Computed values

crystal & symmetry & system & functional & surface energy [J/m2] \\
\hline
(311) ZrTaC surface & #216 & - & r²SCAN & 2.39 \\
GdY17Ga6O36 & P1 & (011) surface & r²SCAN & 1.13 \\